Simulation summary

Crystal	Space group	Case	Method	Remark	Result
bare InN(10-10)	-	reaction NH2N(CH3)2(g) → NH2* + N(CH3)2* (dissociative adsorption; NH2 goes to the In atom and N(CH3)2 to the N atom) at two bonded surface atoms (bare In and bare N), 1.61 nm² cell	RPBE//r2SCAN+rVV10	not checked against measurements; a carrier lies partly on the slab's underside	adsorption energy before reaction (negative if bound) -0.89 eV; reaction energy (from the separated reactants to the product) -1.04 eV
Al7BN8	Cm	interstitial Ni, an ordered alloy	hybrid DFT (HSE06)	-	distance from the Ni atom to its nearest neighbour, N (charge +2) 1.82 Å; distance from the Ni atom to its nearest neighbour, B (charge +1) 1.85 Å; distance from the Ni atom to its nearest neighbour, B (charge 0) 1.79 Å; distance from the Ni atom to its nearest neighbour, B (charge -2) 1.91 Å
wurtzite aluminum nitride	P6_3mc, No. 186	Sc–Ge complex (ScAl–GeAl), charge 0, spin 1/2, about C1 symmetry, nucleus: Sc with 4 N at 2.05 to 2.10 Å, part of the defect, 2.86 Å from the atom with the most spin	hybrid DFT (HSE06)	not checked against measurements; this charge is never the stable one	quadrupole coupling eQVzz/h of ⁴⁵Sc -12.6 MHz; field-gradient asymmetry η 0.33
Ru2Al3	I4/mmm	Hf migration by the vacancy mechanism, on Al's site, paired with a vacancy of Al	optB86b-vdW on r2SCAN geometries	the same calculation in r2SCAN missed its lab check; a lower, disordered structure isn't counted; an upper bound	activation energy of diffusion at a fixed vacancy concentration 1.33 eV
rearranged form of amorphous SiO2 with F	-	one impact of a neutral 25 eV F atom, incident along the normal, on a line that passes 0.56 Å from F 1.4 Å below the top and 0.92 Å from Si 2.3 Å below the top, slab at 0 K, depths below the host's highest atom, negative above it	r2SCAN molecular dynamics	one trajectory, not a mean; a learned potential made the glass	kinetic energy of the projectile (at 41.7 fs) 1.88 eV; kinetic energy of the projectile (at 100.2 fs) 0.49 eV; kinetic energy of the projectile (at 143.5 fs) 1.03 eV; kinetic energy of the projectile (at 160.8 fs) 1.49 eV; kinetic energy of the projectile (at 220.7 fs) 0.29 eV
dissociation of adsorbed HfH(NH2)F into adsorbed HfH(NH2) and F on the Hf/N-terminated HfN(100) surface	-	-	optB88-vdW//rev-vdW-DF2	this method puts whole depositions too far uphill	reaction energy (each species adsorbed separately) 0.28 eV
the gas-phase ligand exchange Ti(N(CH3)2)2Cl2 + Al(CH3)3 → Ti(N(CH3)2)2(CH3)Cl + Al(CH3)2Cl	-	-	transition-state theory with Eckart tunneling on ωB97M-V//ωB97X-D3(BJ)	not checked against measurements; overstated, as the saddle lies below the reactants	log10 of the rate constant in cm³ molecule⁻¹ s⁻¹ (100 °C, high-pressure limit) -14.1; log10 of the rate constant in cm³ molecule⁻¹ s⁻¹ (200 °C, high-pressure limit) -14.5; log10 of the rate constant in cm³ molecule⁻¹ s⁻¹ (300 °C, high-pressure limit) -14.7; log10 of the rate constant in cm³ molecule⁻¹ s⁻¹ (400 °C, high-pressure limit) -14.8
baddeleyite (zirconium dioxide)	-	vanadium atom occupying a Zr lattice site, charge -1, spin 1, about C1 symmetry, nucleus: V with 7 O at 2.02 to 2.33 Å, part of the defect and with the most spin	PBEsol on HSE06 geometries	-	net spin on the atom (in its Voronoi cell) 1.822 electrons
a 6-atom W cluster on bare α-MoO3(010)	-	unreacted with the surface	HSE06+D3(BJ)//r2SCAN+rVV10	the same calculation in r2SCAN+rVV10 missed its lab check; may include a change of the surface itself; an atom lies within the surface; rests on an intact structure that is metastable against reacting with the surface; the program warned about an electronic state; the flat form may be barely stable, or a saddle; the flat form isn't level	energy of the heaped or upright form less the flat-lying form -2.98 eV
diffusion of the pair of substitutional Ag and a vacancy on Al sites along the Σ5 (310)[001] symmetric tilt grain boundary in L12 Al3Sc	-	-	DFT (r2SCAN)	not checked against measurements	segregation energy from the same defect in bulk Al3Sc (negative if bound) -1.54 eV
amorphous indium gallium oxide with an atomic In:Ga ratio of 3:1	-	O atom (bonded to 4 In; 2.52 Å from the defect) at interstitial H (charge -1; as H on metal; nearest metals In at 1.8 Å, Ga at 2.1 Å, In at 2.7 Å, In at 2.9 Å and In at 3.3 Å)	LAK on r2SCAN geometries	such values missed their lab check; a learned potential made the glass; usually not the lowest form at this charge	quadrupole coupling C_Q of ¹⁷O -2.09 MHz
amorphous gallium zinc oxide with an atomic Ga:Zn ratio of 2:1	-	Zn atom (with a share of the trapped electrons; neighbours O at 1.99, 2.02 and 2.26 Å; nearest metal Ga at 2.41 Å; 2.09 Å from the defect) at an O vacancy (charge 0; the missing O was bonded to 2 Ga and 2 Zn; nearest metals Zn at 2.1 Å, Ga at 2.2 Å, Ga at 2.2 Å, Zn at 2.3 Å and Ga at 3.5 Å)	LAK ΔSCF on r2SCAN geometries	not checked against measurements; a learned potential made the glass	core-level Zn 2p binding-energy shift (relative to its element's mean in the defect-free film) -0.02 eV
monoclinic hafnia	P2_1/c, No. 14	Cu–Ba complex (Cu_i–Ba_Hf), charge 0, spin 1/2, about C1 symmetry, nucleus: Hf with 7 O at 2.05 to 2.30 Å, 3.8 Å from the atom with the most spin	PBEsol on HSE06 geometries	-	net spin on the atom (in its Voronoi cell) 0.005 electrons
bilayer of GaSe-type GaInTe2 (Te-In-Ga-Te from the bottom) on GaSe-type GaInTe2 (Te-Ga-In-Te from the bottom) sliding from AbbA BccB to AbbA CaaC stacking	-	sites lettered from the bottom, anions in capitals	DFT (LDA)	not checked against measurements	2D elastic constant C11 of one layer 55.7 N/m; 2D elastic constant C12 of one layer 13.8 N/m
zincblende boron arsenide	-	Si–Be complex (SiB–BeB), charge 0, atom: Si with 4 As at 2.26 to 2.29 Å, part of the defect	r2SCAN ΔSCF	such values missed their lab check; one k-point can split like atoms by about 0.3 eV; the frozen core may make Si's shifts 10 to 20% too large	core-level Si 2p binding-energy shift (relative to Si on B's site at charge +1) -0.43 eV; initial-state part of the Si 2p shift (relative to Si on B's site at charge +1) -0.43 eV; final-state (screening) part of the Si 2p shift (relative to Si on B's site at charge +1) 0.00 eV
vacancy-compensated Gd-doped Pca2₁ Hf0.5Zr0.5O2, Gd on 12.5% of cation sites and vacancies on 3.12% of O sites	-	(111) film at +2% biaxial strain, one quasi-random Hf14Zr14Gd4O62 cell, lowest unconstrained path found for polarization reversal in 32 formula units	HSE06 on r2SCAN+rVV10 geometries	the polar phase is strongly distorted; 4f levels left out	calculated band gap (at the transition state) 4.93 eV
amorphous gallium zinc oxide with an atomic Ga:Zn ratio of 1:1	-	O atom (bonded to 1 Ga and 2 Zn; 2.13 Å from the defect) at an O vacancy holding two H (charge +2; as one H on metal and a hydroxyl; the missing O was bonded to 2 Ga and 1 Zn; nearest metals Ga at 1.5 Å, Zn at 2.4 Å, Ga at 2.5 Å, Zn at 3.1 Å and Zn at 3.3 Å)	LAK on r2SCAN geometries	such values missed their lab check; a learned potential made the glass	quadrupole coupling C_Q of ¹⁷O 3.76 MHz
the gas-phase dissociative electron attachment e⁻ + Nb(SiMe3)F4 → Nb(SiMe3)F3 + F⁻	-	-	ωB97M-V//ωB97X-D3(BJ)	not checked against measurements	thermochemical threshold energy at 0 K 2.01 eV
Sn on Si sites at the (211) twin boundary in C11b WSi2	-	substituting for Si 3.4 Å from the boundary plane, one solute atom per 0.85 nm²	DFT (r2SCAN)	not checked against measurements	segregation energy from a substitutional site in bulk WSi2 (negative if bound) 0.22 eV
Ta5N6	P63/mcm	Ca migration by the interstitial mechanism	optB86b-vdW on r2SCAN geometries	not checked against measurements; a lower path may be missing; may be a little too low, as the path may rely on the cell's periodic images	migration barrier (along [001]) 7.97 eV; solution energy at the highest saddle (against bulk Ca) 7.71 eV
hexagonal lanthana	-	vacancy–F complex (VLa–FO), charge -3, spin 1/2, on the O site with 4 La at a mean 2.39 Å, about Cs symmetry, nucleus: La with 7 O at 2.35 to 2.80 Å, 3.76 Å from the atom with the most spin, mean of 2 alike	PBEsol on HSE06 geometries	-	net spin on the atom (in its Voronoi cell) 0.064 electrons
amorphous In-Ga-Zn-O (In:Ga:Zn = 1:1:2)	-	O atom (bonded to 3 In and 1 Zn; 3.96 Å from the defect) at an O vacancy with one H 3.7 Å away (charge -1; as H on metal; the missing O was bonded to 2 Ga and 1 Zn; the metals nearest to the vacant site are Zn at 1.4 Å, In at 1.9 Å, Zn at 2.3 Å, Ga at 3.0 Å and Zn at 3.3 Å)	DFT (r2SCAN)	not checked against measurements; a learned potential made the glass; metals trap two of the electrons, and in HSE06 such forms are almost never as stable as charge +1; without the cell's charged background, about 0.2 eV higher per unit of positive charge; with the core hole its sign may differ	initial-state O 1s binding-energy shift (relative to its element's mean in the defect-free film) -0.49 eV; initial-state O 1s binding-energy shift (relative to the same atom without the defect) -0.29 eV
(111) face of bare platinum	-	ordered monolayer of the thiol C7H8S (R-SH → RS* + ½ H2, R = benzyl), 4.28 molecules per nm², 2 per cell	rev-vdW-DF2	-	mean number of bonds to the surface 2.5 per molecule; mean bond length from the molecule's S to the surface's Pt 2.41 Å
gas-phase addition of SiH2Cl2 to VOCl3 to form V(SiH2ClO)Cl4	-	-	transition-state theory with Eckart tunneling on PW6B95-D3(BJ)//ωB97X-D3(BJ)	not checked against measurements; may be far slower at low pressure	log10 of the rate constant in cm³ molecule⁻¹ s⁻¹ (100 °C, high-pressure limit) -30.0; log10 of the rate constant in cm³ molecule⁻¹ s⁻¹ (200 °C, high-pressure limit) -26.9; log10 of the rate constant in cm³ molecule⁻¹ s⁻¹ (300 °C, high-pressure limit) -24.8; log10 of the rate constant in cm³ molecule⁻¹ s⁻¹ (400 °C, high-pressure limit) -23.3